First-principles data

With SevenNet-0 (machine-learned potential), we obtain for CuTaSi in P6$_3$/mmc (at the lattice parameters of HfCuSi) a bulk modulus K of 74 GPa.
With HISS, we obtain for Bi$_3$In$_4$Sb in I4mm (remark: doubtful: it relaxed to a cell whose proportions differ from the given one's by over 8%) a bulk modulus K of 30 GPa.